Simulation summary

## amorphous InGaZnO4 of low density (5.24 g/cm³), Ga atom (bonded to 4 O at 1.82 to 1.90 Å), defect-free, quenched sample 1
LAK on r2SCAN geometries results
remark: such values missed their lab check; a learned potential made the glass; the sign means little, as η is near 1
⁷¹Ga quadrupole coupling constant (C_Q): -10.9 MHz